Calculated properties

Al₄InN₄Sb (R3m, rhombohedral)
functional: r2SCAN
ρ: 4.563 g cm⁻³
mean nearest-neighbour (NN) spacing: 1.991 Å
a: 3.169 Å
unit-cell parameter c: 50.28 Å
average N-site bond length (4 nearest neighbors): 1.945 Å

Bi₄Rh₄TiHf₃ (P4̄3m, cubic)
functional: PBEsol
C44: 51.19 GPa
ν_VRH: 0.332
aggregate compressional wave velocity V_P: 4.162 km s⁻¹
isotropic aggregate V_S: 2.087 km s⁻¹
θ_D from elastic constants: 253.0 K

Ba3SeTe2 (Immm)
functional: HSE06
lowest zone-center optical phonon frequency (negative if imaginary): 58.35 cm-1

YRbTe₂ (R3m, rhombohedral)
functional: B1WC
theoretical E_g^dir: 2.858 eV

Al₂GaAuCa (I4mm, tetragonal)
functional: PBEsol
room-temperature resistivity: 11.2 μΩ cm

GaCuRh₂ (Fm3̄m, cubic)
functional: PBEsol
DOS near E_F (about ±0.2 eV): 1.032 states/eV per atom
average band velocity magnitude at E_F: 3.380 10⁵ m/s

HfSrSi₂O₇ (Cmcm, orthorhombic)
functional: HSE06
theoretical energy gap: 6.29 eV

Ca₃GeF₂ (Cmcm, orthorhombic)
functional: HSE06
remark: doubtful
hole effective mass (harmonic mean over directions): 0.373 mₑ

α-ditantalum carbide
functional: rev-vdW-DF2
DOS near E_F (about ±0.4 eV): 0.273 states/eV per atom

Zn4HgSeTe4 (I-4)
functional: MACE-MPA-0 (machine-learned potential)
isotropic shear modulus μ (Hill approximation): 19.00 GPa
Hill-averaged Young's modulus: 49.73 GPa
C11: 63.94 GPa
C12: 29.93 GPa
C13: 35.99 GPa
C33: 58.66 GPa

Li₂MgSiTe₄ (I4̄2m, tetragonal), +1% axial strain in the [100] direction
functional: r2SCAN
average volume per atom: 30.4 Å^3/atom

NiCo₄Fe (P3m1, trigonal)
functional: r2SCAN
average volume per atom: 10.9 Å^3/atom

SnZnCo₂ (Fm3̄m, cubic), (110)-plane biaxial strain: +1.6%
functional: HSE06
remark: doubtful
average volume per atom: 15.5 Å^3/atom

NbTiC₂ (Pmm2, orthorhombic), using the WNbC₂ cell parameters
functional: r2SCAN
DOS near E_F (about ±0.2 eV): 0.739 states/eV per atom
average band velocity magnitude at E_F: 2.852 10⁵ m/s

CuSn₂ (I4/mcm, tetragonal)
functional: r2SCAN
average volume per atom: 20.8 Å^3/atom

TiAg₄Te₄ (I4̄2m, tetragonal), (110)-plane biaxial strain: -3%
functional: PBEsol
average volume per atom: 27.1 Å^3/atom

SrClBr (P4/nmm, tetragonal)
functional: HSE06
theoretical energy gap: 5.40 eV

ZrSn2S5Se (P3m1), +1.6% biaxial strain in the (0001) plane, other dimensions held
functional: r2SCAN+D3(BJ)
strain energy: 6.004 meV per atom
average in-plane normal stress (+ tensile, − compressive): 2.476 GPa

InAuO2 (P63/mmc)
functional: r2SCAN
ΔE_f: -1.17 eV atom⁻¹

Cu₂TlCsBr₃Cl (P1, triclinic), (001) plane strained biaxially by +2.4%, remaining dimensions unchanged
functional: r2SCAN
remark: without LO-TO splitting
maximum zone-center phonon frequency (no LO-TO splitting): 353 cm-1

ScHBrI (P63mc), on the lattice of YHBrI
functional: rVV10
remark: without LO-TO splitting
maximum zone-center phonon frequency (no LO-TO splitting): 866 cm-1

dicesium oxide (Fm3̄m, cubic), using the Rb₂O cell parameters
functional: HSE06
theoretical energy gap: 3.02 eV
measured: Cs2O (R-3m): band gap = 2.0 eV (n-type)

LiKS (P4/nmm, tetragonal), using the RbLiS cell parameters
functional: PBEsol
remark: doubtful
hole effective mass (harmonic mean over directions): 1.177 mₑ

AlNiRuNb (I4̄m2, tetragonal)
functional: HSE06
theoretical energy gap: 0.00 eV